Simulation summary

1. KLaPuCl6 in P-31c: r2SCAN+rVV10 shortest La–Cl bond length 2.81 angstrom, shortest Pu–Cl bond length 2.83 angstrom, shortest K–Cl bond length 3.10 angstrom
2. Cs4Hg2ZnBi2 in C2/m: r2SCAN+rVV10 shortest Zn–Bi bond length 2.54 angstrom, shortest Hg–Bi bond length 3.31 angstrom, shortest Cs–Zn bond length 3.51 angstrom
3. Pd4ZnAl in Pnma: r²SCAN shortest Pd–Al bond length 2.50 angstrom, shortest Pd–Zn bond length 2.62 angstrom
4. Ag6Al in I4/mmm: r²SCAN shortest Ag–Al bond length 2.76 angstrom, first-neighbor distance r(Ag–Ag) 2.89 angstrom
5. Co7Pd in P-6m2: r²SCAN first-neighbor distance r(Co–Co) 2.44 angstrom, shortest Co–Pd bond length 2.53 angstrom
6. Li2BaSbH in Cmcm: r²SCAN shortest Li–H bond length 1.95 angstrom, shortest Li–Sb bond length 2.82 angstrom, shortest Ba–H bond length 3.15 angstrom
7. CrPt12Sn3 in P4/mmm: r²SCAN shortest Cr–Pt bond length 2.76 angstrom, first-neighbor distance r(Pt–Pt) 2.76 angstrom, shortest Pt–Sn bond length 2.82 angstrom
8. Sr6Sb2N in P21/c: r2SCAN+rVV10 shortest Sr–N bond length 2.55 angstrom, shortest Sr–Sb bond length 3.43 angstrom
9. RbAgTe in Pmma: r2SCAN+rVV10 shortest Ag–Te bond length 2.65 angstrom, shortest Rb–Ag bond length 3.74 angstrom
10. Na2Ca3B5O8(SO4)2(OH)2Cl in C2/c: r²SCAN shortest H–O bond length 0.97 angstrom, shortest B–O bond length 1.36 angstrom, shortest S–O bond length 1.46 angstrom, shortest H–Cl bond length 2.20 angstrom, shortest Ca–O bond length 2.36 angstrom, shortest Na–O bond length 2.38 angstrom
11. Sc4Ir3 in R-3m: r²SCAN shortest Sc–Ir bond length 2.74 angstrom
12. Ti3Rh2Pt in P4/mmm: r²SCAN shortest Ti–Rh bond length 2.63 angstrom, shortest Ti–Pt bond length 2.79 angstrom
13. PtPS in Pbcn: r2SCAN+rVV10 shortest P–S bond length 2.13 angstrom, shortest Pt–P bond length 2.27 angstrom
14. Ni3AgN in Pm-3m: r²SCAN shortest Ni–N bond length 1.90 angstrom, shortest Ni–Ag bond length 2.68 angstrom
15. Cu2OI in I-42d: r²SCAN shortest Cu–O bond length 1.90 angstrom, shortest Cu–I bond length 2.88 angstrom
16. Y2GeS5 in P21/c: r²SCAN shortest Ge–S bond length 2.19 angstrom, shortest Y–S bond length 2.71 angstrom
17. OsSi4As4 in P1: r²SCAN shortest Os–Si bond length 2.33 angstrom, shortest Si–As bond length 2.33 angstrom
18. IrAu2Zn6 in C2/m: r²SCAN first-neighbor distance r(Zn–Zn) 2.57 angstrom, shortest Ir–Zn bond length 2.61 angstrom, shortest Au–Zn bond length 2.66 angstrom
19. BaGe6 in Cmcm: r²SCAN first-neighbor distance r(Ge–Ge) 2.52 angstrom, shortest Ba–Ge bond length 3.34 angstrom
20. Mg2Pd5Al in Pbam: r²SCAN shortest Pd–Al bond length 2.54 angstrom, shortest Mg–Pd bond length 2.67 angstrom
21. Rb2Pt3US6 in Fmmm: r²SCAN shortest Pt–S bond length 2.35 angstrom, shortest U–S bond length 2.74 angstrom, shortest Rb–S bond length 3.31 angstrom
22. ZrIrSi2 in Cmcm: r²SCAN shortest Ir–Si bond length 2.34 angstrom, shortest Zr–Si bond length 2.83 angstrom
23. Ag5Au4In in C2/m: r²SCAN shortest Ag–Au bond length 2.87 angstrom, first-neighbor distance r(Ag–Ag) 2.89 angstrom, shortest Au–In bond length 2.89 angstrom
24. CaCu4P2 in R-3m: r²SCAN shortest Cu–P bond length 2.33 angstrom, shortest Ca–P bond length 2.98 angstrom